- Ba7Mg2Mn3O20V2 in R-3m: r2SCAN+U density 5.54 g/cm³, energy above competing phases 9 meV/atom
- Sb10Se3 in R-3m: r2SCAN+D4 density 6.27 g/cm³, energy above competing phases 21 meV/atom, states at Fermi level 0.07 per eV per atom